Calculated properties

Q: What does r2SCAN meta-GGA give for Zr2V4Zn3N3 in C2/c (remark: metallic, and in good metals electrons carry most of the heat)?
A: The bulk over shear modulus is 1.50, the longitudinal sound speed is 6.99 km/s, the transverse sound speed is 4.15 km/s, the mean sound speed is 4.60 km/s, the Debye temperature is 590 K and the minimum lattice thermal conductivity is 1.6 W/(m K).